DFT results

formula  case  theory  remark  result
antipolar Pbca-Hf0.5Zr0.5O2 with 3.12% of the host cations replaced by magnesium and 1.56% of the oxygen sites left vacant to compensate  epitaxially strained to the (001) plane of the polar phase at -2% biaxial strain, in its own lowest-energy orientation, single Zr16Hf15MgO63 SQS  HSE06 on r2SCAN+rVV10 geometries  not checked against measurements  computed band gap (counting any defect levels) 5.48 eV
monolayer HfS2 on a polar monolayer of α-In2Se3-type Ga2S3  1×1 on 1×1 cells, the polar layer strained to fit, the polar layer's dipole towards HfS2, which lies on its fourfold side  rev-vdW-DF2 with spin-orbit coupling  not checked against measurements  computed band gap 0.23 eV
monoclinic ZrO2, space group P21/c, with Ti substituted on 25% of the cation sublattice  stress-free, Zr24Ti8O64 SQS supercell, one configuration  LDA  not checked against measurements  computed band gap (counting any defect levels) 2.76 eV
monoclinic HfO2, space group P21/c, with Ce substituted on 12.5% of the cation sublattice  epitaxially strained to the (001) plane of the polar phase at +2% biaxial strain, in its own lowest-energy orientation, single Hf28Ce4O64 SQS  HSE06 on r2SCAN+rVV10 geometries  not checked against measurements  computed band gap (counting any defect levels) 3.93 eV